- Ti2TcAl [Cmcm]: r2SCAN ρ 5.95 g/cm³, decomposition energy ΔEd (compound minus competing phases) -24 meV atom⁻¹, DOS at EF 0.28 per eV per atom
- Al₂AuTe₄ [P3̄m1]: r2SCAN+rVV10 ρ 5.94 g/cm³, decomposition energy ΔEd (compound minus competing phases) 113 meV atom⁻¹, atomisation energy per atom 3.33 eV per atom, DOS at EF 0.26 per eV per atom
- NaZr2N3 [P63/mmc]: r2SCAN ρ 5.27 g/cm³, decomposition energy ΔEd (compound minus competing phases) 9 meV atom⁻¹, atomisation energy per atom 6.06 eV per atom
- Ag₄Al₃Cd [P3m1]: r2SCAN ρ 7.59 g/cm³, decomposition energy ΔEd (compound minus competing phases) 39 meV atom⁻¹, atomisation energy per atom 2.93 eV per atom, DOS at EF 0.19 per eV per atom